Calculated properties

HSE06 on r²SCAN geometries gives an In atom (bonded to 5 O; 3.45 Å from the defect) at an O vacancy with one H 2.9 Å away (charge -1; as H on metal; the missing O was bonded to 2 In, 1 Ga and 1 Zn; the metals nearest to the vacant site are Ga at 1.6 Å, In at 1.9 Å, Zn at 2.3 Å, In at 2.3 Å and Zn at 3.0 Å) in a-In–Ga–Zn–O with cation ratio In:Ga:Zn = 2:1:1 (remark: such values missed their lab check, which had only other elements; a learned potential made the glass; it may ionize in a larger cell; metals trap two of the electrons, and in HSE06 such forms are almost never as stable as charge +1) a quadrupole coupling C_Q of ¹¹⁵In of 265 MHz.

ωB97M-V/SMD//B3LYP-D4 gives the wet hydrolysis step breaking the Si–C bond of SiF$_3$–CH$_2$NH$_2$, a low-k film cluster model with or without prior plasma exposure (associative pathway in pure water, 3 extra explicit H2O) (remark: this method missed its lab check) a Gibbs energy of the reactant complex relative to the separated reactants (25 °C) of 20.1 kJ/mol, a Gibbs energy of the first transition state relative to the separated reactants (Si-O forms and H transfer, 25 °C) of 28.3 kJ/mol, a Gibbs energy of the first intermediate relative to the separated reactants (adduct, 25 °C) of -56.0 kJ/mol, a Gibbs energy of the second transition state relative to the separated reactants (Si-O forms, 25 °C) of -22.1 kJ/mol, a Gibbs energy of the second intermediate relative to the separated reactants (adduct, 25 °C) of -22.4 kJ/mol and a Gibbs energy of the third transition state relative to the separated reactants (Si-C breaks and H transfer, 25 °C) of 78.2 kJ/mol.

r²SCAN molecular dynamics gives one impact of a neutral 15 eV Ar atom on Si(100)-(2×1):H with one H per dimer Si atom (incidence angle 0° from the normal, aiming point displaced 0.1 Å from the centre of the widest gap between the outermost atoms, closest approach of the incident line 1.91 Å to Si 1.2 Å down and 0.15 Å to Si 2.5 Å down from the top, substrate temperature 0 K, depths taken below the uppermost host atom, with negative values above it) (remark: one trajectory, not a mean) a distance from the projectile to its nearest atom (at 1.3 fs) of 3.04 Å, a distance from the projectile to its nearest atom (at 8.9 fs) of 2.82 Å, a distance from the projectile to its nearest atom (at 16.6 fs) of 2.76 Å, a distance from the projectile to its nearest atom (at 24.3 fs) of 2.82 Å, a distance from the projectile to its nearest atom (at 32.3 fs) of 2.42 Å and a distance from the projectile to its nearest atom (at 41.5 fs) of 2.08 Å.

rev-vdW-DF2 predicts that the reaction H$_2$* + F* → HF* + H* on Si-terminated HfSi(210) (axes b < c < a) (remark: not checked against measurements) has a reaction energy (each species adsorbed separately) of 1.28 eV.

r²SCAN-D4//ωB97X-D3(BJ) gives SiCl(CH$_3$)(OCH$_3$)$_2$ + CH$_3$OH → SiCl(OCH$_3$)$_3$ + CH$_4$ (gas-phase protonolysis) a reaction enthalpy at 298 K of -113.0 kJ/mol.

HSE06 on r²SCAN+rVV10 geometries gives a bilayer of H-WSTe (Te-W-S from the bottom) on H-WSTe (S-W-Te from the bottom) in AbA CbC stacking (sites lettered from the bottom, anions in capitals) (remark: not checked against measurements) a valence band maximum relative to the vacuum above (at Γ) of -6.091 eV, a share of the valence band maximum on layer 1 from the bottom of 50 %, a share of the valence band maximum on layer 2 from the bottom of 50 %, a conduction band minimum relative to the vacuum above (at 0.59 of the way from Γ to K) of -4.496 eV, a share of the conduction band minimum on layer 1 from the bottom of 50 % and a share of the conduction band minimum on layer 2 from the bottom of 50 %.

BEEF-vdW on rev-vdW-DF2 geometries gives an ordered monolayer of the thiol C6H6S (R-SH → RS* + ½ H2, R = phenyl) on bare (0001)-oriented ruthenium surface (3.97 molecules/nm², 2 per cell) (remark: not checked against measurements; a ring has leant over, and binds through its carbons) a reaction energy per molecule (from the uncoated surface and the gas, negative if favourable) of -1.78 eV.

detailed balance with unit sticking on optB88-vdW//rev-vdW-DF2 predicts that OCHCHCO on Rh(100) (remark: the same calculation in rev-vdW-DF2 missed its lab check on binding energies) has a log10 of the desorption rate constant in s⁻¹ (200 °C) of -10.4, a log10 of the desorption rate constant in s⁻¹ (300 °C) of -5.2 and a log10 of the desorption rate constant in s⁻¹ (400 °C) of -1.5.

r²SCAN+rVV10 on rev-vdW-DF2 geometries gives an ordered monolayer of the sulfonic acid C4H10O3S (R-SO3H → RSO3* + H*, R = butyl, H* on a surface anion) on bare rutile TiO2(110) (3.49 molecules per nm², 2 per cell) (remark: this kind of calculation missed its lab check; sensitive to the slab's thickness; such changes were mostly too negative) a change in work function on coating (the step in the vacuum level, with no band bending) of -0.57 eV.

HSE06 hybrid DFT predicts that an O vacancy near the interface of amorphous SiO2 on β-Ga2O3(-201) (0.9 Å into the β-Ga2O3 from interface 2, at a site bonded to 3 Ga) (remark: one site in one model; a metastable level; not converged with the cell's size; this method missed its lab check; includes rebonding) has a vertical level above valence band of β-Ga2O3 (charge +1 to +2) of 0.68 eV, a relaxation energy after the vertical transition (charge +1 to +2) of 2.23 eV and a mass-weighted displacement ΔQ between the charge states (+2/+1) of 14.5 amu^½ Å.

r2SCAN meta-GGA gives a Zn atom (bonded to 4 O; 3.72 Å from the defect) (the lower in coupling of 2 such) at interstitial H (charge -1; as a hydroxyl; nearest metals Ga at 2.3 Å, Ga at 2.5 Å, Ga at 2.5 Å, Zn at 3.0 Å and Zn at 3.5 Å) in amorphous GaZnO_x (Ga/Zn = 1/2) (remark: such values missed their lab check; a learned potential made the glass; metals trap two of the electrons, and in HSE06 such forms are almost never as stable as charge +1) a quadrupole coupling C_Q of ⁶⁷Zn of -10.6 MHz and a field-gradient asymmetry η of 0.63.

HSE06 on r²SCAN geometries gives an O atom (bonded to 3 In and 1 Zn; 3.18 Å from the defect) at an O vacancy (charge 0; the missing O was bonded to 2 In and 2 Zn; nearest metals Zn at 1.4 Å, Zn at 1.5 Å, In at 2.4 Å, In at 2.6 Å and Zn at 3.6 Å) in a-In–Ga–Zn–O with cation ratio In:Ga:Zn = 3:1:1 (remark: such values missed their lab check; a learned potential made the glass) a quadrupole coupling C_Q of ¹⁷O of -2.31 MHz.

r²SCAN+rVV10 gives a gain peak (mostly the antisymmetric deformation of CH3 bonded to Si; the lower in wavenumber of 2 such) in the infrared difference spectrum (after less before, reacting groups only, field normal to the surface, 20 cm-1 line width) of the step SiMe3Cl → SiMe3* + Cl* on pristine TiN(100) (1.2 nm² per periodic cell) (remark: such values missed their lab check in r2SCAN+rVV10; the product may have lower forms) a harmonic wavenumber of 1433 cm-1.

r²SCAN+rVV10//rev-vdW-DF2 gives RuAl(110) slab with Al/Ru termination carrying adsorbed Al(N(CH$_3$)$_2$)3 (remark: the same calculation in rev-vdW-DF2 missed its lab check; the slab's lower magnetic state isn't used) an adsorption energy (negative if bound) of -3.32 eV and a formation energy (against Al(s), CH4(g), NH3(g) and H2(g)) of 2.41 eV.

r²SCAN on r²SCAN+rVV10 geometries predicts that 2H-WSe2 (P63/mmc) with Cl on 1.56% of the Se sites (5.0×10²⁰ cm⁻³) (bulk layered crystal, periodic array of neutral dopants, at the undoped r2SCAN+rVV10 lattice, no spin-orbit coupling) (remark: not checked against measurements) has a Fermi level above the conduction band edge (undoped host with as many electrons in jellium) of 0.133 eV.

r2SCAN meta-GGA predicts that an excess boron atom in a-Ti$_{35}$Si$_{22}$N$_{43}$ (in one cell, at the highest saddle of the easiest endless path, with nearby atoms N 1.90, Si 1.96, Ti 2.03, Si 2.09, Ti 2.16, Ti 2.24 Å away, without zero-point energy) (remark: not checked against measurements; for H in metallic glasses such barriers are mostly above the measured ones; a learned potential made the glass) has an activation energy of permeation (per atom, from α-rhombohedral B) of 2.30 eV.

r²SCAN+rVV10 gives the reaction Sn(N2H4)* + N2H4(g) → Sn(N2H4)2* at a top Sn atom (originally bonded to 6 F) on (001) SnF$_4$ surface (1.65 nm² slab cell) (remark: not checked against measurements) a reaction energy of the ligand's uptake of -1.31 eV.

r²SCAN ΔSCF on HSE06 geometries predicts that an Al atom (bonded to 1 F at 1.73 Å and 4 O at 1.80 to 1.96 Å; bonded to the added F; 1.7 Å into the amorphous Al2O3 from the interface) at an O vacancy with added F (charge +1; 1.4 Å into the amorphous Al2O3 from the interface) in a stack of bixbyite-In$_2$O$_3$(001)/a-Al$_2$O$_3$ heterostructure (remark: atoms' shifts narrowly missed their lab check; one small model of the interface; the frozen core made Al's shifts 12% off in test molecules) has a core-level Al 2p binding-energy shift (relative to the same atom without the defect) of 0.63 eV.

PBEsol ΔSCF on r²SCAN+rVV10 geometries predicts that a surface W atom (bonded to O and 10 W, and to N of the adsorbate; 1.1 Å below the adsorbate-free surface's top heavy atom) beside the adsorbed product of the step NH3 → NH2* + H* (NH3 dissociates at a bond to H) on O-covered W(110) (0.50 ML, threefold sites, 2×1) (0.88 nm⁻² coverage) (remark: its lab check passed, but had no case like this; the product may have lower forms) has a core-level W 4f7/2 binding energy (from the Fermi level, calibrated to one measured line) of 31.66 eV and a core-level W 4f7/2 binding-energy shift (relative to the substrate's own line) of 0.27 eV.

RPBE gives Ru diffusion along the coincidence interface of Ir(111) with Ti-terminated TiN(111) (matched at 16:13 surface cells, rotated by 13.9°, TiN strained by 0.8% and 0.8%) (remark: the same calculation in r2SCAN missed its lab check; an idealized interface) an energy of the substitutional Ru above the most stable state of Ru there of 0.00 eV.

HISS predicts that H_O (one H on an O site) in amorphous In-W-Zn oxide with In:W:Zn = 3:1:2 (averaged over sites) (remark: a learned potential made the glass; not checked against measurements) has a reaction energy per H of filling the vacancy from H2 gas (negative if favourable) (charge 0 when empty and +1 when filled, Fermi level at the conduction band minimum) of 0.50 eV and a reaction energy per H of filling the vacancy from H2 gas (negative if favourable) (charge +2 when empty and +1 when filled, Fermi level at the conduction band minimum) of -1.23 eV.

rev-vdW-DF2 predicts that an ordered monolayer of the carboxylic acid C7H6O2 (R-COOH → RCOO* + ½ H2, R = phenyl) on bare (110)-oriented niobium surface (3.72 molecules/nm², 2 per cell) (remark: not checked against measurements) has a work function of the uncoated surface of 4.69 eV.

r²SCAN on HSE06 geometries predicts that the Y$_\text{Zr}$-Si$_\text{Zr}$ associate in monoclinic zirconium(IV) oxide (space group P2$_1$/c, monoclinic) (charge 0, spin 1/2, about C1 symmetry, nucleus: Zr with 7 O at 2.05 to 2.22 Å, 2.19 Å from the atom with the most spin) (remark: a lower, rearranged state exists; the isotropic part lacks core polarization; in a test radical the isotropic part was over 25% off the all-electron value) has an axial ⁹¹Zr hyperfine coupling b (A∥ = a + 2b) of -0.89 MHz.

r²SCAN+rVV10 predicts that the band of the bend of OH bonded to Si (mixed with the rock of CH3 bonded to N; the highest in wavenumber of 4 such; one mode per cell) at the reacting site after the step O-H* + Hf(NMe2)4 → O-Hf(NMe2)3* + HNMe2 on 4H-SiC(0001):OH (1 OH per top Si) (1.0 nm² per periodic cell) (remark: an idealized termination; the product may have lower forms) has a share of the named motion in the band of 62 %.

HSE06 on r²SCAN+rVV10 geometries gives HfO$_2$:Sr (Pca2₁, 6.25% cation-site substitution, 3.12% of O sites vacant for charge balance) (biaxially strained (0%) (001) film, single Hf$_{30}$Sr$_2$O$_{62}$ SQS, coherent polarization reversal, O-crossing path through Pbcm (cation planes traversed)) (remark: not checked against measurements) a switching barrier of 167.0 meV per formula unit.

HSE06 on r²SCAN geometries predicts that an O atom (bonded to 3 In and 1 Zn at 1.96 to 2.45 Å) in a-In–Ga–Zn–O with cation ratio In:Ga:Zn = 2:1:2 (quenched sample no. 7, free of defects) (remark: such values missed their lab check; a learned potential made the glass; the sign means little, as η is near 1) has a quadrupole coupling C_Q of ¹⁷O of -1.96 MHz.

DD-r²SCAN predicts that the O$_\text{i}$-Hf$_\text{Ga}$ associate in beta-gallium sesquioxide (lowest-energy structure taken separately for each charge) (remark: the pair may not be bound; not checked against measurements) has a relaxation volume (charge +2, Fermi level at the valence band top) of 15.5 Å³ and a relaxation volume (charge +2, Fermi level at the conduction band bottom) of 29.8 Å³.

PBEsol on r²SCAN+rVV10 geometries gives an unsupported 6-cation-layer HfO$_2$ (001) slab cleaved from the monoclinic P21/c phase (1 Zr_Hf in a bare 2×1 cell of 53 Å², dopants in the first subsurface cation layer) (remark: the same calculation in r2SCAN+rVV10 missed its lab check) a segregation energy from the film's middle (negative if favorable) of -0.014 eV per Zr.

ωB97M-V/SMD//B3LYP-D4 predicts that wet-chemical oxidation of the Ge–Ge bond in the germanium model GeH$_2$(GeH$_3$)-GeH$_3$ with aqueous H$_2$O$_2$ as the oxidant (2 additional explicit water molecules, 1 M etchant, single-step oxidation) (remark: this method missed its lab check; the change with temperature is unreliable; ωB97M-V's barriers for Ge and SiGe are far above those from measured etch rates) has a Gibbs energy barrier at 80 °C (largest rise from the reactants or any minimum reached first) of 176.1 kJ/mol and a log10 of the Eyring rate per bond in s⁻¹ (80 °C, 1 mol/L of etchant) of -13.2.

r²SCAN+rVV10 gives the removal of one surface atom as AlF3(g) on AlN(0001) with 3 F per 4 outermost Al atoms, after adsorbing 4.0 HF per nm² (1.00 nm² slab cell) (remark: not checked against measurements; a rebuilt layer, which a real surface needn't reach; an upper bound; the polar slab has an unscreened field) a removal energy (at the easiest site found, with any ligands taken from the surface) of 3.92 eV.

GGA-PBEsol predicts that diffusion of the interstitial H along the (101) twin boundary in MnP-type NiSi (remark: not checked against measurements; some host atoms leave their sites in the lowest form) has a migration barrier (along [010]) of 0.87 eV, a migration barrier (along [-101]) of 0.94 eV, a migration barrier in the easiest direction minus the bulk's of 0.54 eV and a migration barrier in the easiest direction minus the bulk's, plus the segregation energy of -0.21 eV.

HSE06 on r²SCAN geometries predicts that an O atom (bonded to 4 Zn; 3.72 Å from the defect) at an O vacancy holding two H (charge 0; as two H on metals; the missing O was bonded to 4 Zn; nearest metals Zn at 2.0 Å, Zn at 2.1 Å, Zn at 2.4 Å, Zn at 2.8 Å and Zn at 2.9 Å) in amorphous Ga-Zn oxide (Ga:Zn = 1:5) (remark: such values missed their lab check; a learned potential made the glass; includes a lasting rearrangement of the glass) has a quadrupole coupling C_Q of ¹⁷O of -2.47 MHz.